We ran r2SCAN meta-GGA on Zr6ZnSb2 in P-62m, #189 and found that its bulk modulus is 116 GPa.
When ErFe6Ga6 in Immm is calculated with r2SCAN meta-GGA, the bulk modulus is 129 GPa.
We ran r2SCAN+rVV10 on ordered Ag2Te0.5Se2.5 in I4/m, #87 and found that its bulk modulus is 75 GPa.
We ran r2SCAN meta-GGA on CuCdAlTe3 in Cc, #9 and found that its bulk modulus is 49 GPa.